Computed values

At the HSE06 on r2SCAN geometries level, an O atom (bonded to 3 In and 1 Ga; 3.15 Å from the defect) at interstitial H (charge -1; as a hydroxyl; nearest metals Ga at 2.4 Å, In at 2.8 Å, In at 2.8 Å, Ga at 2.9 Å and Zn at 2.9 Å) in low-density amorphous InGaZnO4 (5.53 g/cm³) (remark: such values missed their lab check; a learned potential made the glass; it may ionize in a larger cell; metals trap two of the electrons, and in HSE06 such forms are almost never as stable as charge +1; includes a lasting rearrangement of the glass) shows a ¹⁷O C_Q of 2.70 MHz.